* amorphous (SiO₂)₀.₆₃(MgO)₀.₃₇: r²SCAN+rVV10 (remark: a learned potential made the glass; this method failed its lab check; its conductivities tend to be low) vibrational thermal conductivity at 100 K in the Allen–Feldman model 0.471 W/mK, vibrational thermal conductivity at 150 K in the Allen–Feldman model 0.675 W/mK, vibrational thermal conductivity at 200 K in the Allen–Feldman model 0.817 W/mK, vibrational thermal conductivity at 250 K in the Allen–Feldman model 0.915 W/mK, vibrational thermal conductivity at 400 K in the Allen–Feldman model 1.08 W/mK, vibrational thermal conductivity at 500 K in the Allen–Feldman model 1.14 W/mK
* amorphous Ge₃₈Se₆₂: r²SCAN+rVV10 (remark: a learned potential made the glass; this method failed its lab check; its conductivities tend to be low) vibrational thermal conductivity at 600 K in the Allen–Feldman model 0.179 W/mK
* amorphous Hf68Ba19Al13 oxynitride with 31% N: r²SCAN+rVV10 (remark: a learned potential made the glass; this method failed its lab check; its conductivities tend to be low) vibrational thermal conductivity at 600 K in the Allen–Feldman model 0.727 W/mK
* amorphous (In₂O₃)₀.₄₃₉(SiO₂)₀.₂₈₈(MgO)₀.₂₇₃: r²SCAN+rVV10 (remark: a learned potential made the glass; this method failed its lab check; its conductivities tend to be low) vibrational thermal conductivity at 600 K in the Allen–Feldman model 0.801 W/mK
* amorphous Hf51Zr25Al14Ti10 oxide: r²SCAN+rVV10 (remark: a learned potential made the glass; this method failed its lab check; its conductivities tend to be low) vibrational thermal conductivity at 100 K in the Allen–Feldman model 0.412 W/mK, vibrational thermal conductivity at 150 K in the Allen–Feldman model 0.593 W/mK, vibrational thermal conductivity at 200 K in the Allen–Feldman model 0.733 W/mK, vibrational thermal conductivity at 250 K in the Allen–Feldman model 0.836 W/mK, vibrational thermal conductivity at 400 K in the Allen–Feldman model 1.00 W/mK, vibrational thermal conductivity at 500 K in the Allen–Feldman model 1.06 W/mK
* amorphous Ge28Sb14Te34Se24: r²SCAN+rVV10 (remark: a learned potential made the glass; this method failed its lab check; its conductivities tend to be low) vibrational thermal conductivity at 100 K in the Allen–Feldman model 0.140 W/mK, vibrational thermal conductivity at 150 K in the Allen–Feldman model 0.147 W/mK, vibrational thermal conductivity at 200 K in the Allen–Feldman model 0.150 W/mK, vibrational thermal conductivity at 250 K in the Allen–Feldman model 0.151 W/mK, vibrational thermal conductivity at 400 K in the Allen–Feldman model 0.152 W/mK, vibrational thermal conductivity at 500 K in the Allen–Feldman model 0.153 W/mK
* amorphous (ZnO)₀.₇₉(SiO₂)₀.₂₁: r²SCAN+rVV10 (remark: a learned potential made the glass; this method failed its lab check; its conductivities tend to be low) vibrational thermal conductivity at 100 K in the Allen–Feldman model 0.421 W/mK, vibrational thermal conductivity at 150 K in the Allen–Feldman model 0.528 W/mK, vibrational thermal conductivity at 200 K in the Allen–Feldman model 0.596 W/mK, vibrational thermal conductivity at 250 K in the Allen–Feldman model 0.642 W/mK, vibrational thermal conductivity at 400 K in the Allen–Feldman model 0.715 W/mK, vibrational thermal conductivity at 500 K in the Allen–Feldman model 0.739 W/mK
* amorphous (SiO₂)₀.₈₃(B₂O₃)₀.₁₄(P₂O₅)₀.₀₂₉: r²SCAN+rVV10 (remark: a learned potential made the glass; the cells have voids; this method failed its lab check; its conductivities tend to be low) vibrational thermal conductivity at 100 K in the Allen–Feldman model 0.407 W/mK, vibrational thermal conductivity at 150 K in the Allen–Feldman model 0.555 W/mK, vibrational thermal conductivity at 200 K in the Allen–Feldman model 0.660 W/mK, vibrational thermal conductivity at 250 K in the Allen–Feldman model 0.738 W/mK, vibrational thermal conductivity at 400 K in the Allen–Feldman model 0.883 W/mK, vibrational thermal conductivity at 500 K in the Allen–Feldman model 0.938 W/mK
* amorphous Ge₂₈Si₆Sb₇Te₅₉: r²SCAN+rVV10 (remark: a learned potential made the glass; this method failed its lab check; its conductivities tend to be low) vibrational thermal conductivity at 600 K in the Allen–Feldman model 0.143 W/mK
* amorphous Ge₃₅As₃₁Te₃₄: r²SCAN+rVV10 (remark: a learned potential made the glass; this method failed its lab check; its conductivities tend to be low) vibrational thermal conductivity at 600 K in the Allen–Feldman model 0.167 W/mK
* amorphous Si₃₇B₃₅H₂₈ (mass density 2.081 g cm⁻³): r²SCAN+rVV10 (remark: a learned potential made the glass; this method failed its lab check; its conductivities tend to be low) vibrational thermal conductivity at 100 K in the Allen–Feldman model 0.312 W/mK, vibrational thermal conductivity at 150 K in the Allen–Feldman model 0.406 W/mK, vibrational thermal conductivity at 200 K in the Allen–Feldman model 0.462 W/mK, vibrational thermal conductivity at 250 K in the Allen–Feldman model 0.500 W/mK, vibrational thermal conductivity at 400 K in the Allen–Feldman model 0.556 W/mK, vibrational thermal conductivity at 500 K in the Allen–Feldman model 0.573 W/mK
* amorphous Ga₁₁Ge₃₁Te₁₀Se₄₈: r²SCAN+rVV10 (remark: a learned potential made the glass; this method failed its lab check; its conductivities tend to be low) vibrational thermal conductivity at 600 K in the Allen–Feldman model 0.181 W/mK